Calculated properties

With ωB97M-V//ωB97X-D3(BJ), we obtain for the gas-phase ion-pair formation e⁻ + CoCp(CO)(NCMe) → CoCp(CO)⁻ + MeCN⁺ + e⁻ (NCMe: acetonitrile) (remark: not checked against measurements; the double hybrid and the other functionals disagree; a ground state's spin is unsure; spin-contaminated) an E_th (thermochemical, 0 K) of 11.40 eV.